Computed values

PET-OMAD-S (machine-learned potential) gives Si1 Sn1 Y1 (Fdd2, No. 43) (remark: doubtful: the cell and its end members may not have kept one structure) an alloy formation enthalpy from the I41/amd parent compounds YSi$_{2}$ and YSn$_{2}$ of 70.75 meV/atom.